LAK on r2SCAN geometries run on amorphous In-Ga-O with In:Ga = 1:2, In atom (bonded to 5 O at 2.05 to 2.55 Å), defect-free quenched configuration #8 (remark: such values missed their lab check, which had only other elements; a learned potential made the glass) finished: quadrupole coupling C_Q of ¹¹⁵In = -287 MHz
LAK on r2SCAN geometries run on amorphous In-Ga-Zn oxide (In:Ga:Zn = 2:1:1), In atom (with a share of the trapped electrons; neighbours O at 2.13, 2.18, 2.23 and 2.28 Å; H at 2.10 Å; nearest metal In at 3.02 Å; 1.98 Å from the defect) at an O vacancy holding one H (charge -1; as H on metal; the missing O was bonded to 2 In and 1 Ga; nearest metals In at 2.0 Å, In at 2.1 Å, Ga at 2.1 Å, Zn at 2.7 Å and Zn at 3.2 Å) (remark: such values missed their lab check, which had only other elements; a learned potential made the glass; it may ionize in a larger cell; metals trap two of the electrons, and in HSE06 such forms are almost never as stable as charge +1) finished: quadrupole coupling C_Q of ¹¹⁵In = 199 MHz, field-gradient asymmetry η = 0.32
LAK on r2SCAN geometries run on amorphous In-Zn-O with In:Zn = 2:1, In atom (bonded to 5 O at 2.08 to 2.16 Å), defect-free quenched configuration #7 (remark: such values missed their lab check, which had only other elements; a learned potential made the glass) finished: quadrupole coupling C_Q of ¹¹⁵In = -75 MHz
HSE06 on r2SCAN geometries run on amorphous In-Zn-O with In:Zn = 5:1, In atom (bonded to 4 O and 1 H; to 5 O without the defect; 1.99 Å from the defect) at an O vacancy with one H 3.7 Å away (charge -1; as H on metal; the missing O was bonded to 3 In; the metals nearest to the vacant site are In at 1.9 Å, In at 2.0 Å, In at 2.4 Å, In at 2.7 Å and Zn at 4.0 Å) (remark: such values missed their lab check, which had only other elements; a learned potential made the glass; the structure isn't a minimum in HSE06; it may ionize in a larger cell; metals trap two of the electrons, and in HSE06 such forms are almost never as stable as charge +1) finished: quadrupole coupling C_Q of ¹¹⁵In = 200 MHz
HSE06 on r2SCAN geometries run on amorphous InGaZnO_x (In/Ga/Zn molar ratio 2/3/1), In atom (bonded to 6 O; 3.92 Å from the defect) at interstitial H (charge +1; as a hydroxyl; nearest metals Ga at 2.5 Å, In at 2.6 Å, In at 2.8 Å, In at 2.8 Å and In at 3.1 Å) (remark: such values missed their lab check, which had only other elements; a learned potential made the glass; the sign means little, as η is near 1) finished: quadrupole coupling C_Q of ¹¹⁵In = -78 MHz
LAK on r2SCAN geometries run on amorphous In-Zn-O with In:Zn = 1:2, In atom (bonded to 6 O at 2.15 to 2.48 Å), defect-free quenched configuration #5 (remark: such values missed their lab check, which had only other elements; a learned potential made the glass) finished: quadrupole coupling C_Q of ¹¹⁵In = 249 MHz
LAK on r2SCAN geometries run on amorphous In-Ga oxide (In:Ga = 1:5), In atom (bonded to 6 O; 3.01 Å from the defect) at interstitial H (charge -1; as a hydroxyl; nearest metals Ga at 2.4 Å, In at 2.6 Å, Ga at 2.7 Å, Ga at 2.9 Å and Ga at 2.9 Å) (remark: such values missed their lab check, which had only other elements; a learned potential made the glass; metals trap two of the electrons, and in HSE06 such forms are almost never as stable as charge +1; the sign means little, as η is near 1) finished: quadrupole coupling C_Q of ¹¹⁵In = 155 MHz
HSE06 on r2SCAN geometries run on amorphous InGaZnO_x (In/Ga/Zn molar ratio 5/1/6), In atom (bonded to 6 O; 2.54 Å from the defect) at interstitial H (charge -1; as a hydroxyl; nearest metals Zn at 2.4 Å, In at 2.4 Å, Zn at 2.4 Å, In at 2.5 Å and Zn at 2.9 Å) (remark: such values missed their lab check, which had only other elements; a learned potential made the glass; the structure isn't a minimum in HSE06; it may ionize in a larger cell; metals trap two of the electrons, and in HSE06 such forms are almost never as stable as charge +1) finished: quadrupole coupling C_Q of ¹¹⁵In = 201 MHz